With HISS, we obtain for YbLu3Co8 in No. 115 (remark: doubtful: it includes the strain energy of another functional's geometry) an energy of mixing from YbCo2 and LuCo2 in the Fd-3m structure of 3.799 meV/atom.